Simulation summary

LAK on r2SCAN geometries run on F-43m GaP host with carbon incorporated at 3.12% of the gallium lattice positions (7.7×10²⁰ cm⁻³), periodic array of neutral dopants, at the undoped r2SCAN lattice, no spin-orbit coupling (remark: not checked against measurements) finished: net magnetisation per impurity atom = 0.47 Bohr magnetons, on-site magnetic moment of carbon = 0.07 Bohr magnetons, spin magnetic moment on the atoms coordinating C = 0.10 Bohr magnetons
HSE06 hybrid DFT run on wurtzite zinc oxide (P63mc), complex of N replacing O and Ag replacing Zn, charge -1, spin 1/2, about C3v symmetry, nucleus: O with 3 Zn at 1.92 to 1.93 Å and 1 Ag at 2.25 Å, 3.59 Å from the atom with the most spin, mean of 3 alike finished: isotropic part of the ¹⁷O hyperfine tensor = -8.27 MHz, A_dip(¹⁷O) (A∥ = A_iso + 2A_dip) = -5.10 MHz, e²qQ/h for ¹⁷O = 1.56 MHz, η_EFG = 0.17, site spin magnetisation (Voronoi-cell integration) = 0.029 electrons, net s-electron spin within the atom's projector augmented-wave sphere = 0.001 electrons
DD-r2SCAN run on α-quartz silica, complex of Mg replacing Si and Hf replacing Si, in its lowest form at each charge (remark: depends on the cell's size; not checked against measurements) finished: Ω_rel for q = -1 with EF at the valence-band maximum = 30.6 Å³, relaxation volume in charge state -1 with the Fermi level at the conduction band minimum = 9.9 Å³
TASK run on an O vacancy near the interface of orthorhombic Hf0.5Zr0.5O2(100) on amorphous Al2O3, 1.9 Å into the amorphous Al2O3 from interface 2, at a site bonded to 3 Al (remark: one site in one model; shallow levels aren't counted; a lower structure may be missing) finished: q_stable at EF = E_VBM of orthorhombic Hf0.5Zr0.5O2 = 2 e, equilibrium defect charge state for EF at the orthorhombic Hf0.5Zr0.5O2 CBM = 0.00 e
r2SCAN meta-GGA run on amorphous In2O3, In atom (bonded to 5 O; 3.80 Å from the defect) at interstitial H (charge -1; as H on metal; nearest metals In at 2.1 Å, In at 2.2 Å, In at 2.4 Å, In at 2.5 Å and In at 3.2 Å) (remark: not checked against measurements; a learned potential made the glass; usually not the lowest form at this charge; includes a lasting rearrangement of the glass; without the cell's charged background, about 0.2 eV higher per unit of positive charge; with the core hole its sign may differ) finished: initial-state In 1s core-level shift (CLS) from the mean In binding energy in the defect-free film = -0.19 eV, change in the atom's initial-state In 1s binding energy on introducing the defect = -0.49 eV
r2SCAN on HSE06 geometries run on monoclinic zirconia, Ru replacing Zr, charge +1, spin 3/2, about C1 symmetry, nucleus: Ru with 6 O at 1.87 to 2.06 Å, part of the defect and with the most spin finished: site spin magnetisation (Voronoi-cell integration) = 2.059 electrons
r2SCAN+rVV10//rev-vdW-DF2 run on fragmentation of surface-bound Ta(CH3)3Cl2 into Ta(CH3)2Cl2 and CH3 adsorbates on Si-terminated TaSi2(10-12) after preadsorption of 6.5 × 10¹⁴ I atoms/cm², 1.53 nm² cell (remark: the same calculation in rev-vdW-DF2 missed its lab check on clean surfaces' barriers; the surface itself rearranges; the layer rearranges into a higher form than its reference, and a lower one may exist; the search may have missed a lower arrangement of the layer; only an estimate, as no saddle converged; it binds differently on the clean surface) finished: transition-state energy relative to that on the clean surface, both referenced to the gas phase = 2.21 eV
rev-vdW-DF2 run on clean TiN(100) surface, ordered monolayer of the carboxylic acid C7H5F9O2 (R-COOH → RCOO* + ½ H2, R = 1H,1H,2H,2H-perfluorohexyl), 3.74 molecules per nm², 2 per cell finished: tail gauche bond count = 0 per cell, average number of bonds formed with the substrate = 2 per molecule, average O–Ti bond length (molecule–surface) = 2.08 angstrom